Within ωB97M-V/C-PCM//B3LYP-D4 with no outer waters, the aqueous-phase association [MoO$_2$(OH)$_2$(H$_2$O)] + HF ⇌ [MoO$_2$F(OH)(H$_2$O)$_2$] (remark: not checked against measurements, and ωB97M-V/SMD's mean absolute error on binding constants is 8.1 log units) is found to have a common logarithm of the reaction equilibrium constant at 25 °C of 6.3.

Within rev-vdW-DF2//r²SCAN+rVV10, the reaction Si-H* + SiH2Cl2 → Si-Cl* + SiH3Cl on Si$_{0.5}$Ge$_{0.5}$(100)-(2×1) with the dangling bond of each dimer atom saturated by one H (1.22 nm² supercell) (remark: r2SCAN+rVV10 missed its lab check on barriers; one random arrangement of the alloy) is found to have a transition-state energy relative to the adsorbed state of 1.34 eV and an E$_{TS}$ relative to the separated reactants of 1.05 eV.

a single aluminum adatom on aluminum (111) with indium on a quarter of the top-layer lattice sites was studied in r²SCAN+rVV10 (remark: this method missed its lab check on metal adatoms; the added element's arrangement is assumed), where its atomic adsorption energy with respect to the isolated atom (negative means binding) equals -2.995 eV.

the gas-phase dissociation SiI(OMe)2 → SiI(OMe) + OCH3 was studied in B2GP-PLYP-D3(BJ)//ωB97X-D3(BJ) (remark: not checked against measurements), where its bond dissociation energy at 0 K equals 2.98 eV.

gaseous TiCl4(AsH3) (name: (arsine)tetrachlorotitanium) was studied in ωB97M-V//ωB97X-D3(BJ) (remark: not checked against measurements), where its vertical ionisation energy (VIE) equals 10.08 eV, its ionization energy (adiabatic) equals 9.28 eV and its E(neutral) − E(anion) with both at the neutral equilibrium geometry equals 2.57 eV.

Within PBE0-D3(BJ)/SMD//B3LYP-D4 with no outer waters, the aqueous equilibrium [Ga(H2O)6]³⁺ + C4H4NO2⁻ ⇌ [Ga(C4H5NO2)(OH)(H2O)4]²⁺ + H2O (ligand, in any protonation state: succinimidate) (remark: the same calculation in ωB97M-V/SMD missed its lab check; the method's mean absolute error on like measurements is 8.8 log units) is found to have a decadic logarithm of the complexation constant at 25 °C of 15.7.

Within DD-PBE0 on HSE06 geometries, a substitutional arsenic impurity at the silicon site in quartz (silica) (P3$_2$21) (charge 0, spin 1/2, about C2 symmetry, nucleus: As with 4 O at 1.74 to 1.82 Å, part of the defect and with the most spin) (remark: this charge is never the stable one; the isotropic part lacks core polarization) is found to have a ⁷⁵As isotropic hyperfine coupling constant a$_{iso}$ of 4195 MHz and an axial component T of the As-75 hyperfine tensor (A∥ = a$_{iso}$ + 2T) of 97.7 MHz.

Within DFT (PBEsol), PdAsS (P2$_1$3) (crystal structure from r2SCAN) is found to have a v$_F$ (Fermi-surface average) of 3.73 ×10⁵ m/s.